We ran r2SCAN on ordered Ir$_{3}$Sn$_{0.75}$Ge$_{0.25}$ (P$\bar{4}$2m, No. 111) (remark: doubtful: the cell and its end members may not have kept one structure) and found that its energy relative to the composition-weighted average of Ir$_{3}$Ge and Ir$_{3}$Sn in their I4/mcm forms is 38.68 meV atom⁻¹. We ran r2SCAN-L on ordered Ir$_{3}$Sn$_{0.5}$Ge$_{0.5}$ (I$\bar{4}$2m, No. 121) (remark: doubtful: it includes the strain energy of another functional's geometry) and found that its energy relative to the composition-weighted average of Ir$_{3}$Ge and Ir$_{3}$Sn in their I4/mcm forms is 26.61 meV atom⁻¹.